DFT results

According to r2SCAN ΔSCF on r2SCAN+rVV10 geometries, a Hf atom (bonded to 4 Cl and H) of intact adsorbed HfCl4 on Si(100)-(2×1):H with H–Si–Si–H dimers (adsorption density 0.85 nm⁻²) (remark: not checked against measurements; less sure for a transition metal in a compound) has an initial-state part of the Hf 4f7/2 shift (relative to Hf bonded to 4 Cl in gaseous HfCl4) of -0.33 eV.

At the r2SCAN ΔSCF on r2SCAN+rVV10 geometries level, a Hf atom (in Br3Hf; bonded to 3 Br, and to 2 N of the surface) of reacted HfBr4 (split into Br3Hf (on N) and Br (on Si)) on a-Si3N4 with 4.3 NH2/nm² and 4.3 NH/nm² (adsorption density 0.86 nm⁻²) (remark: not checked against measurements; one small patch, and a learned potential made the glass; the surface is metastable, as it has a lower form; other products may be lower; less sure for a transition metal in a compound) shows an initial-state part of the Hf 4f7/2 shift (relative to Hf bonded to 4 Br in gaseous HfBr4) of -1.77 eV.

According to r2SCAN ΔSCF on r2SCAN+rVV10 geometries, a Hf atom (in Cl3Hf; bonded to 3 Cl, and to O of the surface) of the adsorbed product of the step O-H* + HfCl4 → O-HfCl3* + HCl on Si0.5Ge0.5(100), with OH on each dimer's Si and H on its Ge, on alternate sides of the row (coverage 0.82 per nm²) (remark: not checked against measurements; one random arrangement of the alloy; the product may have lower forms; less sure for a transition metal in a compound) has an initial-state part of the Hf 4f7/2 shift (relative to Hf bonded to 4 Cl in gaseous HfCl4) of -0.68 eV.

At the r2SCAN ΔSCF on r2SCAN+rVV10 geometries level, a surface Hf atom (bonded to 6 O, and to Cl of the adsorbate; 1.9 Å below the adsorbate-free surface's top heavy atom; one of 2 alike) beside the adsorbed product of the step O-H* + Si2Cl6 → O-Si(SiCl3)Cl2* + HCl (SiCl3 = trichlorosilyl) on hydroxyl-covered monoclinic HfO2(-111) with OH densities of 2.3 nm⁻² (terminal) and 2.3 nm⁻² (bridging) (adsorption density 0.76 nm⁻²) (remark: its lab check passed, but had no case like this; the product may have lower forms; less sure for a transition metal in a compound) shows an initial-state part of the Hf 4f7/2 shift (relative to the substrate's own line) of 0.17 eV.